Calculated properties

| compound | case | functional | remark | result |
|---|---|---|---|---|
| N,N'-dimethylacetamidinate (Me-amd) adlayer on Al/Rh-terminated RhAl(110) | 1.01 nm² cell, Me-amd: N,N'-dimethylacetamidinate | optB88-vdW//rev-vdW-DF2 | not checked against measurements | mean formation energy per adsorbate (1.0 per nm², against CH4(g), NH3(g) and H2(g)) 3.02 eV; mean formation energy per adsorbate (2.0 per nm², against CH4(g), NH3(g) and H2(g)) 3.03 eV; mean formation energy per adsorbate (3.0 per nm², against CH4(g), NH3(g) and H2(g)) 3.07 eV; mean formation energy per adsorbate (4.0 per nm², against CH4(g), NH3(g) and H2(g)) 3.30 eV |
| an adlayer of CHC on Al-terminated Al3Ta(110) | 1.4 nm² cell | optB88-vdW//rev-vdW-DF2 | not checked against measurements; the surface itself rearranges; at best metastable in rev-vdW-DF2; may be far too high, as forms that rebuild the surface were set aside | mean formation energy per adsorbate (8.6 per nm², against CH4(g) and H2(g)) 3.32 eV |